Calculated properties

We ran r2SCAN on the KO3Br(11-20) surface (R3m) (14.8-Å-thick slab) and found that its ionization potential (IP) is 6.69 eV.

When the Al2NP(11-20) surface (P3m1) (5.2-Å-thick slab) is calculated with PBEsol+D3, the ionization potential (IP) is 5.34 eV.